| formula | space group | system | theory | remark | result |
|---|---|---|---|---|---|
| theta-Al2O3 | - | Mg_Al-V_O associate, charge 0, spin 1/2, on the O site with 3 Al at a mean 1.83 Å and the Al site with 6 O at a mean 1.93 Å, about C1 symmetry, nucleus: Al with 5 O at 1.85 to 1.91 Å, 3.45 Å from the atom with the most spin | HSE06 | this charge is never the stable one | quadrupole coupling constant C_Q(²⁷Al) 8.96 MHz; asymmetry parameter η 0.23; local spin population from Voronoi analysis 0.118 electrons; atomic s spin population ρ_s (PAW sphere) 0.005 electrons; integrated p spin density inside the atomic PAW sphere 0.011 electrons; atomic d spin population ρ_d (PAW sphere) 0.006 electrons |
| wurtzite AlN | P63mc | O on N's site next to Y on Al's site, charge 0, spin 1/2, about C1 symmetry, nucleus: Al with 4 N at 1.86 to 1.90 Å, 3.09 Å from the atom with the most spin | r2SCAN on HSE06 geometries | this charge is never the stable one; the sign means little, as η is near 1 | quadrupole coupling constant C_Q(²⁷Al) 2.15 MHz |